r2SCAN+rVV10 predicts that a shorted capacitor of polar (Pca21) Hf0.5Zr0.5O2 (001) between HfN(110) electrodes (8 cation planes thick, ordered alloy, rock-salt HfN strained to fit the film, abrupt single-domain model, polarization counted from cubic fluorite) (remark: this method missed its lab check; the electrode is strained by up to 5.1%; electrons in the film probably pin an interface's barrier; includes any change in the interface's bonding) has a Φ_n(P away from electrode) − Φ_n(P toward electrode) of 0.57 eV.
LDA on r2SCAN+rVV10 geometries gives a shorted capacitor of polar (Pca21) Hf0.5Zr0.5O2 (001) on Ti-ended TiN(111) and under Ta-ended TaN(111) (8 cation planes thick, ordered alloy, rock-salt TiN and rock-salt TaN strained to fit the film, abrupt single-domain model, polarization counted from cubic fluorite, at the bottom electrode) (remark: the same calculation in r2SCAN+rVV10 missed its lab check; an electrode reconstructed; includes any change in the interface's bonding) a Φ_n(P away from electrode) − Φ_n(P toward electrode) of 0.53 eV.
TASK on r2SCAN+rVV10 geometries gives a polar Pca2_1 Hf0.5Zr0.5O2(001) slab between the (110) faces of two tungsten electrodes shorted together (8 cation planes thick, ordered alloy, bcc W strained to fit the film, abrupt single-domain model, polarization counted from cubic fluorite, with 1/2 O removed and 1/2 F added for each outermost cation at its top interface, at the bottom electrode) (remark: the same calculation in r2SCAN+rVV10 missed its lab check; includes any change in the interface's bonding) a Φ_n(P away from electrode) − Φ_n(P toward electrode) of -0.49 eV.
LDA on r2SCAN+rVV10 geometries gives a metal-ferroelectric-metal stack of (111)-oriented Pca2_1 Hf0.5Zr0.5O2 and Pt(111) electrodes at zero bias (6 cation planes thick, ordered alloy, fcc Pt strained to fit the film, abrupt single-domain model, polarization counted from cubic fluorite, with 1/2 O removed and 1/2 N added for each outermost cation at its top interface, at the top electrode) (remark: the same calculation in r2SCAN+rVV10 missed its lab check; an electrode reconstructed; includes any change in the interface's bonding) a Φ_n(P away from electrode) − Φ_n(P toward electrode) of -0.12 eV.
PBEsol with a finer k-mesh on r2SCAN+rVV10 geometries gives a shorted capacitor of polar (Pca21) Hf0.5Zr0.5O2 (111) between Ir(111) electrodes (6 cation planes thick, ordered alloy, fcc Ir strained to fit the film, abrupt single-domain model, polarization counted from cubic fluorite, with 1/2 O removed and 1/2 N added for each outermost cation at its top interface, at the top electrode) (remark: the same calculation in r2SCAN+rVV10 missed its lab check; includes any change in the interface's bonding) a Φ_n(P away from electrode) − Φ_n(P toward electrode) of 0.22 eV.
RPBE on r2SCAN+rVV10 geometries predicts that a wurtzite-type Al0.86B0.14N(0001) layer contacted on both sides by grounded WSi2(110) electrodes (8 cation planes thick, ordered alloy with zigzag chains of the rarer cation, tetragonal WSi2 strained to fit the film, single domain) (remark: the same calculation in r2SCAN+rVV10 missed its lab check; an interface reacted; includes any change in the interface's bonding) has a Φ_n(P away from electrode) − Φ_n(P toward electrode) of 0.45 eV.
r2SCAN+rVV10 gives a short-circuited RuAl(110)/Hf0.5Zr0.5O2(001)/RuAl(110) capacitor with a ferroelectric Pca2_1 film (8 cation planes thick, ordered alloy, CsCl-type RuAl strained to fit the film, abrupt single-domain model, polarization counted from cubic fluorite, with 1 O added for each outermost cation at its top interface, at the bottom electrode) (remark: this method missed its lab check; an electrode reconstructed; includes any change in the interface's bonding) a Φ_n(P away from electrode) − Φ_n(P toward electrode) of -0.13 eV and an effective screening length λ of -0.011 Å.
RPBE on r2SCAN+rVV10 geometries gives a shorted capacitor of polar (Pca21) ZrO2 (001) between Mo(110) electrodes (8 cation planes thick, bcc Mo strained to fit the film, abrupt single-domain model, polarization counted from cubic fluorite) (remark: the same calculation in r2SCAN+rVV10 missed its lab check; includes any change in the interface's bonding) a Φ_n(P away from electrode) − Φ_n(P toward electrode) of 0.02 eV.
PBEsol on r2SCAN+rVV10 geometries gives a polar Pca2_1 HfO2(111) slab between the (0001) faces of two ruthenium electrodes shorted together (6 cation planes thick, hcp Ru strained to fit the film, abrupt single-domain model, polarization counted from cubic fluorite, with 1/2 O removed and 1/2 F added for each outermost cation at its top interface, at the top electrode) (remark: the same calculation in r2SCAN+rVV10 missed its lab check; includes any change in the interface's bonding) a Φ_n(P away from electrode) − Φ_n(P toward electrode) of -0.31 eV.
RPBE on r2SCAN+rVV10 geometries predicts that a shorted capacitor of wurtzite Al0.67Sc0.33N (0001) between Pt(111) electrodes (8 cation planes thick, ordered alloy with zigzag chains of the rarer cation, fcc Pt strained to fit the film, abrupt single-domain model, with Hf in place of all the outermost cations at its top interface, at the top electrode) (remark: the same calculation in r2SCAN+rVV10 missed its lab check; includes any change in the interface's bonding) has a Φ_n(P away from electrode) − Φ_n(P toward electrode) of 1.42 eV.
TASK on r2SCAN+rVV10 geometries predicts that a zero-bias junction of FE Hf0.5Zr0.5O2(001) (Pca2_1) with Ti-terminated TiN(111) on both sides (8 cation planes thick, ordered alloy, rock-salt TiN strained to fit the film, abrupt single-domain model, polarization counted from cubic fluorite, with Ta in place of all the outermost cations and 1/2 O added for each outermost cation at its top interface, at the bottom electrode) (remark: the same calculation in r2SCAN+rVV10 missed its lab check; includes any change in the interface's bonding) has a Φ_n(P away from electrode) − Φ_n(P toward electrode) of 0.68 eV.
r2SCAN+rVV10 gives a wurtzite-type Ga0.67Sc0.33N(0001) capacitor with Zr-terminated ZrN(111) electrodes at zero bias (monodomain film with 8 cation planes, chemically ordered with the minority cation in zigzag chains, lattice mismatch taken up by straining the rocksalt ZrN) (remark: this method missed its lab check; an interface reacted; carriers spilled into the film in r2SCAN+rVV10, so barriers and fields reflect a pinned band edge, not the interface; includes any change in the interface's bonding) a Φ_n(P away from electrode) − Φ_n(P toward electrode) of -1.39 eV and an effective screening length λ of -0.049 Å.
r2SCAN+rVV10 predicts that a shorted capacitor of polar (Pca21) HfO2 (001) between W(110) electrodes (8 cation planes thick, bcc W strained to fit the film, abrupt single-domain model, polarization counted from cubic fluorite, with 1 O added for each outermost cation at its top interface, at the top electrode) (remark: this method missed its lab check; includes any change in the interface's bonding) has a Φ_n(P away from electrode) − Φ_n(P toward electrode) of 0.37 eV and an effective screening length λ of 0.029 Å.
RPBE on r2SCAN+rVV10 geometries gives a polar Pca2_1 ZrO2(111) slab between the (0001) faces of two ruthenium electrodes shorted together (6 cation planes thick, hcp Ru strained to fit the film, abrupt single-domain model, polarization counted from cubic fluorite, with 1 O added for each outermost cation at its top interface, at the bottom electrode) (remark: the same calculation in r2SCAN+rVV10 missed its lab check; includes any change in the interface's bonding) a Φ_n(P away from electrode) − Φ_n(P toward electrode) of -0.27 eV.